Simulation summary

r2SCAN+rVV10 predicts that Ti2Nb2WRu3 (space group P4/mmm) (remark: doubtful: it includes the strain energy of another functional's geometry) has an energy difference ΔE with respect to the P4mm arrangement having 17% dissimilar-atom pairs of 77.41 meV atom⁻¹.